Crystal; Symmetry; Functional; Optical relative permittivity at the r²SCAN level
Y2Te3; Fddd; r2SCAN, on the structure from HSE06; 8.00